First-principles data

ilmenite-type NiTiO₃ (0001) (slab thickness = 4.6 Å) was studied in rigid-ion Morse (force field), where its surface energy equals 2.41 J/m².
Within LDA, the (010) surface of ZrNiSi2 (space group Pmn21) (5.7 Å film) is found to have a surface energy of 2.54 J/m².